Simulation summary

DFT (r2SCAN) predicts that NiAl31O48 (nickel aluminum oxide) (space group P1, triclinic) has an average volume per atom of 8.5 Å³/atom.